Compound	Symmetry	Method	Mean hole effective mass m_h* [m₀]
wulfenite (PbMoO4)	I41/a	r²SCAN, averaged at 300 K	1.57